Within DFT-PBEsol, TiVCN (space group P3m1) is found to have an elastic modulus C12 of 165.4 GPa, an elastic modulus C13 of 119.7 GPa, an elastic modulus C33 of 749.5 GPa, an elastic modulus C44 of 96.18 GPa, a maximum local spin moment of 0.208 μB and a polarization-averaged intraband plasma energy of 3.633 eV.